First-principles data

RPBE//rev-vdW-DF2 predicts that Al(C2H5)3Cl* dissociation into Al(C2H5)2Cl* and C2H5* on the Al/Ni-terminated NiAl(110) surface has a forward barrier E_a,fwd, referenced to the adsorbed reactant of 0.38 eV. r2SCAN + harmonic transition-state theory gives a threefold-coordinated Si atom with one dangling bond and three N neighbours, near the interface between Si3N4 and the polar faces of GaN (5.1 Å into the amorphous Si3N4 from interface 2, the N face, (000-1), of GaN against Si3N4, total charge +1, reaction: Si-H + H on an anion → bare Si + H2) (remark: one path at one site in one model; the H2 is bound to the site; only H's modes are counted; no tunnelling; not checked against measurements) a factor by which the forward reaction is faster with hydrogen than with deuterium at 125 °C of 4.1 and a factor by which the forward reaction is faster with hydrogen than with deuterium at 400 °C of 2.2. r2SCAN meta-GGA gives an oxygen divacancy (Va_O–Va_O) in wurtzite zinc monoxide (space group P6_3mc, #186) (lowest-energy structure taken separately for each charge) (remark: the pair may not be bound; not checked against measurements) a P_min (q = 0), lowest principal value of the elastic dipole tensor P_ij (P > 0 for expansion) of -18.2 eV, an intermediate eigenvalue of the elastic dipole tensor in charge state 0 (positive for lattice expansion) of -17.6 eV and a P_1 in the 0 charge state (elastic dipole principal values ordered P_1 ≥ P_2 ≥ P_3, positive for dilatation of the crystal) of -15.4 eV. r2SCAN meta-GGA predicts that Si on Y's site in cubic Y2O3 (space group Ia-3) (in its lowest form at each charge) (remark: not checked against measurements) has an Ω_rel for q = -1 with E_F at the valence-band maximum of -0.7 Å^3, a V_rel (q = -1, E_F = CBM) of -5.0 Å^3, a (dE_f/dε_∥)_min over orientations, (001) biaxial strain, tension positive, q = -1, E_F = E_VBM of -15 meV/%, a maximum dE_f/dε over defect orientations for biaxial tensile strain in the (001) plane, q = -1, E_F at the VBM of 25 meV/%, a lowest slope of formation energy vs. tensile strain among defect orientations, uniaxial stress along [110], charge -1, Fermi level at the valence band maximum of -65 meV/% and a maximum strain derivative of the defect formation energy over orientations, uniaxial tension along [110], charge state -1, Fermi level at the VBM of 85 meV/%. r2SCAN with semicore states predicts that a Zn atom (bonded to 4 O at 1.98 to 2.09 Å) in amorphous In-Ga-Zn oxide (In:Ga:Zn = 3:1:2) (defect-free, quenched sample 1) (remark: such values missed their lab check; a learned potential made the glass) has a ⁶⁷Zn quadrupolar coupling constant C_Q of 26.2 MHz. DD-r2SCAN gives C on O's site next to interstitial H in alpha-quartz SiO2 (space group P3221) (net spin 1 μB at charge 0 and 0 μB at charge -1) a mass-weighted displacement ΔQ between charge states 0 and -1 of 1.65 amu^½ Å and a largest atomic displacement between the 0 and -1 charge states of 0.14 Å. HSE06 on r2SCAN geometries predicts that an O atom (bonded to 3 In and 1 Zn at 2.07 to 2.17 Å) in amorphous InGaZnO4 generated with a cooling rate of 270 K/ps (melt-quench model no. 5, without defects) (remark: such values missed their lab check; a learned potential made the glass) has a ¹⁷O quadrupolar coupling constant C_Q of 1.77 MHz. rev-vdW-DF2 gives the reaction Ir(chd)* → Ir(cyclo[CH2CHCHCHCHCH])* + H* on Ir(211) (chd: 1,3-cyclohexadiene) (remark: this method puts whole depositions too far uphill) a surface reaction energy ΔE, each adsorbate in its own cell of -0.58 eV. PBE0-D3(BJ) predicts that the gas-phase reaction SeHEt → SeH2 + C2H4 (remark: not checked against measurements) has a ΔrH(298 K) of 101.6 kJ/mol and a molar reaction entropy Δ_rS_m at 298 K and 1 bar of 134 J/(mol K). scalar-relativistic MP2 predicts that a neutral Sb atom interacting with a neutral La atom in vacuum (lowest state found, E(AB) − E(A) − E(B)) (remark: not checked against measurements; less sure, as one determinant describes the pair poorly) has a pair potential V(r) at r = 0.9 Å of 498.2 eV. transition-state theory on HSE06-D3(BJ)//r2SCAN+rVV10 gives bis(cyclopentadienyl)ruthenium adsorbed on OH/NH-covered β-Si3N4(0001), with 6.0 OH nm⁻² and 6.0 NH nm⁻² (A = 1.50 nm², P = 10 Pa) (remark: not checked against measurements; the slab has a lower form) a log10 of the equilibrium fractional coverage by the intact molecule at 250 °C, ignoring reactions of -6.9. r2SCAN + a Boltzmann size-effect model predicts that tetragonal pentamolybdenum trisilicide (J ∥ [001] on (100), single crystal, Fuchs-Sondheimer-type diffuse surfaces with p = 0) (remark: not checked against measurements; its bulk resistivity comes from a calculation that missed its lab check) has a thin-film resistivity at 295 K and 5 nm thickness of 65.3 μΩ·cm, a thin-film resistivity at 295 K and 10 nm thickness of 56.4 μΩ·cm and a thin-film resistivity at 295 K and 20 nm thickness of 52.0 μΩ·cm. DFT-LDA predicts that an antiparallel bilayer of SnSe2 in AbC AcB stacking (under a vertical pressure of 4 GPa, sites lettered from the bottom, anions in capitals) (remark: not checked against measurements) has an E_VBM − E_vac (top side) of -5.835 eV and a CBM vs. vacuum (top surface) of -5.443 eV. transition-state theory on RPBE//r2SCAN+rVV10 gives the etch step *RuO2 + *F → RuO2F(g) (the Ru is an adatom, and takes F from the terrace) on Ru(0001) bearing 1.0 terrace F per nm² (1.01 nm^2 surface supercell) (remark: not checked against measurements; a higher saddle may lie on the way; a structure isn't fully relaxed; its electronic state is in doubt; the products lie above the transition state) a log10[k(25 °C)/s⁻¹] for crossing the barrier of 6.3, a log10[k(250 °C)/s⁻¹] for crossing the barrier of 8.9 and a log10[k(600 °C)/s⁻¹] for crossing the barrier of 10.3. r2SCAN+rVV10 gives Al0.67Sc0.33N:Y (8.33 cat%), layered hexagonal structure with the layers fixed flat (epitaxially strained to the (0001) plane of the wurtzite phase at +3% biaxial strain, single Al28Sc16Y4N48 SQS) an average AIM (Bader) charge of Al of 2.50 e, an average AIM (Bader) charge of Sc of 1.87 e, an average AIM (Bader) charge of Y of 1.94 e and an average AIM (Bader) charge of N of -2.25 e. harmonic transition-state theory on rev-vdW-DF2 predicts that SiHI2(ads) → SiHI(ads) + I(ads) on CoSi(100) with mixed Co/Si termination (remark: this method missed its lab check on barriers; a bond is so stretched that an adsorbate may be little more than its pieces) has a log10 of the reverse rate constant in s⁻¹ at 300 °C, per site at unit coverages of 11.3. rev-vdW-DF2 gives a single Al-for-Si substitution 5.1 Å under the mixed Si–Ti termination of Ti5Si3(0001) (remark: this method missed its lab check on pure metals) a ΔE_sub (Al from Al(s), Si to Si(s)) of 1.36 eV. ωB97M-V//ωB97X-D3(BJ) gives the ionizing electron–LaI2(OH) collision producing LaI2 + OH⁺ + 2e in the gas phase (remark: not checked against measurements) a 0 K thermochemical threshold energy of 18.63 eV. transition-state theory on RPBE with r2SCAN+rVV10's prefactor gives a single W adatom on Mo(110) with 0.25 ML In substituted into the top layer (remark: not checked against measurements; the added element's arrangement is assumed) a single-path hopping rate in the most favourable direction at 25 °C of 1e-23 s⁻¹, a single-path hopping rate in the most favourable direction at 100 °C of 1.7e-16 s⁻¹, a single-path hopping rate in the most favourable direction at 250 °C of 2.9e-08 s⁻¹ and a single-path hopping rate in the most favourable direction at 400 °C of 0.0011 s⁻¹. RPBE//rev-vdW-DF2 gives the reaction 5/8 Mo3Si(s) + Si2Cl6(g) → 3/8 Mo5Si3(s) + 3/2 SiCl4(g) (remark: not checked against measurements) a reaction energy (electronic) of -0.49 eV, a reaction free energy at 200 °C with each gas at 1 bar of -0.76 eV, a reaction free energy at 300 °C with each gas at 1 bar of -0.81 eV and a reaction free energy at 400 °C with each gas at 1 bar of -0.86 eV. HSE06 on r2SCAN geometries predicts that an O atom (bonded to 2 In and 1 Ga; 3.62 Å from the defect) at an O vacancy holding one H (charge -1; as H on metal; the missing O was bonded to 2 In and 1 Zn; nearest metals In at 1.6 Å, In at 2.1 Å, In at 2.2 Å, Zn at 2.6 Å and Zn at 3.1 Å) in amorphous phase of In-Ga-Zn-O with 3:1:1 cation stoichiometry (remark: such values missed their lab check; a learned potential made the glass; it may ionize in a larger cell; metals trap two of the electrons, and in HSE06 such forms are almost never as stable as charge +1) has a ¹⁷O quadrupolar coupling constant C_Q of 4.49 MHz. RPBE//rev-vdW-DF2 predicts that c-[C(CH2CH3)(SiCl)CHCHCHCH] adsorbed on NiSi2(111) with Si termination (remark: the same calculation in rev-vdW-DF2 missed its lab check) has a formation energy ΔE_f with respect to gaseous CH4, SiH4, HCl and H2 of 7.63 eV. HSE06 hybrid DFT gives w-Al0.75Sc0.25N with Ca at 6.25% of the metal sites and charge-balancing vacancies at 2.08% of the N sites (cell and ions relaxed to zero stress, one Al33Sc12Ca3N47 SQS cell, single ferroelectric domain) (remark: not checked against measurements) a C11 of 277 GPa, a C12 of 134 GPa, a C13 of 110 GPa, a C33 of 194 GPa and a C44 of 98 GPa. r2SCAN+rVV10 predicts that 4H-structured SrSnO3 (P31c structure at its equilibrium lattice parameters) (remark: not checked against measurements; the 4H hexagonal cell's phonons weren't tested) has a smallest lattice constant of 5.791 Å, a median of the lattice constants a, b and c of 5.791 Å, a max(a, b, c) of 9.922 Å, a cell volume per formula unit of 72.05 Å^3 and a greatest distance of any atom from its ideal site of 0.82 Å. r2SCAN-D4/SMD//B3LYP-D4 with no outer waters gives the aqueous conversion of [La(OH)3(H2O)4] (roughly pentagonal bipyramidal, singlet) to [La(OH)3(H2O)] (tetrahedral, singlet) (mass-balanced with liquid-phase water) (remark: not checked against measurements) a standard Gibbs energy change (ΔG°, 25 °C) of -9.0 kJ/mol. In experiments on Ag (Fm-3m), the electron–phonon coupling constant is 0.13 (recommended thermodynamic lambda). r2SCAN + SOC predicts that fcc metallic silver (remark: not checked against measurements) has an electron-phonon coupling constant λ of 0.141, a transport electron-phonon coupling constant λ_tr of 0.132 and an ω_log of 12.1 meV. LAK on r2SCAN geometries predicts that arsenic-doped 3C-SiC (F-43m) with [As_C] = 7.6×10²⁰ cm⁻³ (1.56% of that sublattice) (periodic charge-neutral doping, pristine r2SCAN lattice constants, SOC not included) (remark: not checked against measurements) has a doped-to-undoped band velocity ratio at the Fermi surface, corrected for supercell band folding of 1.01, a retained spectral weight (unfolded band, Fermi surface) of 88 %, a relative As weight in the band's Fermi-surface states of 2.0 % and a site-projected band weight at the Fermi surface (replaced atom, before doping) of 0.4 %. PBE0-D3(BJ)/SMD//B3LYP-D4 predicts that the aqueous reaction H3PO4 + Ti(NH2)3(NHTi(NH2)3) → Ti(NH2)4 + Ti(NH2)3(OP(O)(OH)2) (in pure water, 1 M undissociated molecules, continuum solvation only) (remark: checked against only a few measurements) has a Gibbs free energy of reaction at 25 °C of -115.8 kJ/mol. PBE0-D3(BJ)//ωB97X-D3(BJ) gives dissociative electron ionisation of an isolated BBr2 molecule giving neutral BBr, Br⁺ and 2 outgoing electrons (remark: not checked against measurements) a 0 K thermochemical threshold energy of 14.84 eV. harmonic transition-state theory on r2SCAN+rVV10//rev-vdW-DF2 gives the reaction CHCC* → CH* + C2* on Si-terminated IrSi(011) (axes b < a < c) (remark: the same calculation in rev-vdW-DF2 missed its lab check on barriers) a log10 of the forward rate constant in s⁻¹ at 200 °C of -3.7, a log10 of the forward rate constant in s⁻¹ at 300 °C of -0.8, a log10 of the forward rate constant in s⁻¹ at 400 °C of 1.2 and a log10 of the reverse rate constant in s⁻¹ at 300 °C, per site at unit coverages of 7.9. r2SCAN+rVV10 predicts that a surface Cl atom (bonded to In of the adsorbate; 2.6 Å above the adsorbate-free surface's top heavy atom) beside reacted InMe3 (split into C2H6ClIn (with Cl from the slab, with no bond to the surface) and CH3 (on Si)) on Si(100)-(2×1), with one Cl on each dimer atom (coverage 0.85 per nm²) (remark: other products may be lower) has a surface–adsorbate Cl–In bond length of 2.40 Å. rev-vdW-DF2 gives the reaction W((CH3)3CN)(N(CH3)2)2* → W(N(CH3)2)2* + (CH3)3CN* on W(110) (remark: this method missed its lab check) a forward barrier E_a,fwd, referenced to the adsorbed reactant of 1.00 eV.